Computed values

According to HSE06 on r2SCAN+rVV10 geometries, wz-AlN with Zr and compensating vacancies on 6.25% and 2.08% of the cation lattice sites, respectively ((0001) film under -1% biaxial strain, one quasirandom Al44Zr3N48 supercell, lowest of the unconstrained polarization-reversal paths found, 48 f.u. reversed) has a calculated band-gap energy (at the transition state) of 3.55 eV.